[DFT (r2SCAN)] monoclinic Lu2Hf2O7 (No. 12), (021)-oriented surface: surface formation energy = 1.26 J/m^2
[hybrid DFT (HSE06)] inverse spinel Cd2SnO4 (No. 74): calculated bandgap = 1.88 eV
[DFT (r2SCAN)] Y2Ru2O7 pyrochlore: calculated smallest direct band-gap energy E_g,dir = 0.35 eV
[hybrid DFT (HSE06)] monoclinic ZrO2 (No. 14): static dielectric constant κ = 19.2 [expt.: static permittivity = 25 (monoclinic)]
[DFT (r2SCAN)] orthorhombic FeIr6Ga5 (No. 71): enthalpy of formation = -0.40 eV per atom
[r²SCAN+rVV10] ThRh2In2 (Cmc21), (130) surface: surface formation energy = 1.31 J/m^2
[DFT (PBEsol)] tetragonal YTaCo4B4 (No. 123): bulk modulus B_0 = 201 GPa
[DFT (r2SCAN)] monoclinic Y3Au4Ga7 (No. 12), (51-2)-oriented surface: electron work function = 4.04 eV